Task: estimate the DFT-r2SCAN result for neutral Vac_{Ag} (next to 9 Ag and 5 Ti) in tetragonal Ag4Ti3 [I4/mmm] (supercell size: 35 atoms).
Answer: average outward displacement of the defect's nearest neighbors -0.073 Å and largest displacement of a host atom 0.212 Å

Task: estimate the DFT-PBEsol result for neutral Vac_{Co} in hexagonal Co3TbB2 [P6/mmm] (supercell size: 36 atoms).
Answer: average outward displacement of the defect's nearest neighbors -0.002 Å and largest displacement of a host atom 0.044 Å

Q: What does DFT-r2SCAN give for a neutral Cs vacancy in CsLa2CuSe4 [Cmcm] (32-atom cell)?
A: The average outward displacement of the defect's nearest neighbors is 0.030 Å and the largest displacement of a host atom is 0.154 Å.

Q: What does DFT-r2SCAN give for neutral P_{As} in monoclinic GaIn2P2As [Cm] (supercell size: 36 atoms)?
A: The average outward displacement of the defect's nearest neighbors is -0.059 Å and the largest displacement of a host atom is 0.069 Å.

Task: estimate the DFT-r2SCAN result for neutral Vac_{Al} (site 5 of 5) in tetragonal Al5CoTaTi3 [P4mm] (supercell size: 40 atoms).
Answer: average outward displacement of the defect's nearest neighbors -0.005 Å and largest displacement of a host atom 0.048 Å

Task: estimate the DFT-r2SCAN result for neutral Vac_{As} (site 1 of 2) in orthorhombic ordered GaAs0.75Sb0.25 [Pmm2] (supercell size: 32 atoms).
Answer: average outward displacement of the defect's nearest neighbors -0.207 Å and largest displacement of a host atom 0.814 Å

Task: estimate the DFT-r2SCAN result for a neutral Cs vacancy in Cs2NbOCl5 [I4mm] (36-atom cell).
Answer: average outward displacement of the defect's nearest neighbors 0.061 Å and largest displacement of a host atom 0.214 Å

Task: estimate the DFT-r2SCAN result for a neutral P vacancy in Ba4GeP [P4/mmm] (24-atom cell).
Answer: average outward displacement of the defect's nearest neighbors 0.121 Å and largest displacement of a host atom 0.122 Å

Q: What does DFT-PBEsol give for a neutral Sr-on-Mg antisite in SrMg2Ag2Sn2 [R-3m] (28-atom cell)?
A: The average outward displacement of the defect's nearest neighbors is 0.149 Å and the largest displacement of a host atom is 0.442 Å.

Task: estimate the DFT-r2SCAN result for neutral Vac_{Sb} (site 1 of 2) in monoclinic In7As5Sb2 [Cm] (supercell size: 42 atoms).
Answer: average outward displacement of the defect's nearest neighbors -0.402 Å and largest displacement of a host atom 0.646 Å

Task: estimate the DFT-r2SCAN result for a neutral Pt vacancy (12-fold site) in Pt5InBi [P4/mmm] (28-atom cell).
Answer: average outward displacement of the defect's nearest neighbors -0.049 Å and largest displacement of a host atom 0.089 Å

Q: What does DFT-r2SCAN give for neutral Vac_{Cu} in tetragonal Cu2Ta3 [I4/mmm] (supercell size: 25 atoms)?
A: The average outward displacement of the defect's nearest neighbors is -0.021 Å and the largest displacement of a host atom is 0.073 Å.

Q: What does DFT-r2SCAN give for neutral Vac_{Mo} in orthorhombic Pt2Mo [Cmcm] (supercell size: 36 atoms)?
A: The average outward displacement of the defect's nearest neighbors is -0.015 Å and the largest displacement of a host atom is 0.058 Å.

Q: What does DFT-r2SCAN give for a neutral Pt-on-Zr antisite (4-fold site) in Zr6PtGe2 [P31m] (27-atom cell)?
A: The average outward displacement of the defect's nearest neighbors is 0.023 Å and the largest displacement of a host atom is 0.125 Å.

Q: What does DFT-r2SCAN give for neutral Ba_{La} in tetragonal Ag4LaBa3 [P4/mmm] (supercell size: 32 atoms)?
A: The average outward displacement of the defect's nearest neighbors is 0.176 Å and the largest displacement of a host atom is 0.176 Å.

Task: estimate the DFT-r2SCAN result for neutral Sn_{Ti} (next to 2 Sn and 10 Ti) in tetragonal SnTi8 [I4/mmm] (supercell size: 27 atoms).
Answer: average outward displacement of the defect's nearest neighbors 0.049 Å and largest displacement of a host atom 0.140 Å